DFT results

amorphous In-Ga-Zn-O (In:Ga:Zn = 3:1:1), O atom (bonded to 4 In; 2.70 Å from the defect) at interstitial H (charge +1; as a hydroxyl; nearest metals In at 2.4 Å, Zn at 2.6 Å, In at 2.6 Å, In at 2.9 Å and Ga at 3.0 Å) by r2SCAN meta-GGA (remark: not checked against measurements; a learned potential made the glass; without the cell's charged background, about 0.2 eV higher per unit of positive charge; with the core hole its sign may differ) -> O 1s XPS binding energy shift (initial-state approximation) referenced to the mean of all O sites in the defect-free film 0.23 eV, initial-state O 1s core-level binding energy shift relative to the same atom in the defect-free structure -0.01 eV
indium gallium oxide (amorphous, 2 In per 1 Ga), O atom (bonded to 3 In and 1 Ga; 3.13 Å from the defect) at interstitial H (charge +1; as a hydroxyl; nearest metals In at 2.5 Å, In at 2.5 Å, In at 2.6 Å, In at 2.9 Å and Ga at 3.0 Å) by r2SCAN meta-GGA (remark: not checked against measurements; a learned potential made the glass; without the cell's charged background, about 0.2 eV higher per unit of positive charge; with the core hole its sign may differ) -> O 1s XPS binding energy shift (initial-state approximation) referenced to the mean of all O sites in the defect-free film -0.21 eV, initial-state O 1s core-level binding energy shift relative to the same atom in the defect-free structure 0.16 eV
indium zinc oxide (amorphous, 1 In per 1 Zn), O atom (bonded to 1 In and 3 Zn; 2.94 Å from the defect) at an O vacancy holding one H (charge -1; as H on metal; the missing O was bonded to 3 In; nearest metals In at 2.1 Å, In at 2.2 Å, In at 2.3 Å, Zn at 3.1 Å and Zn at 3.2 Å) by r2SCAN meta-GGA (remark: not checked against measurements; a learned potential made the glass; it may ionize in a larger cell; metals trap two of the electrons, and in HSE06 such forms are almost never as stable as charge +1; without the cell's charged background, about 0.2 eV higher per unit of positive charge; with the core hole its sign may differ) -> O 1s XPS binding energy shift (initial-state approximation) referenced to the mean of all O sites in the defect-free film 0.50 eV, initial-state O 1s core-level binding energy shift relative to the same atom in the defect-free structure -0.01 eV
amorphous In-Ga-Zn-O (In:Ga:Zn = 3:1:2), O vacancy (charge +2) by r2SCAN meta-GGA (remark: not checked against measurements; a learned potential made the glass; without the cell's charged background, about 0.2 eV higher per unit of positive charge; with the core hole its sign may differ; some sites aren't minima in HSE06; some sites include a lasting rearrangement of the glass) -> initial-state O 1s BE shift (avg. over O within 4 Å of the defect vs. same atoms without it, avg. of 29 sites) 0.18 eV, lowest of 29 per-site averages of the initial-state O 1s XPS binding energy shift for oxygen within 4 Å of the defect, with respect to the same atoms in its absence -0.06 eV, initial-state ΔE_B(O 1s) (mean for the defect's O neighbors within 4 Å, referenced to the same atoms in the defect-free cell, highest of 29 sites) 0.39 eV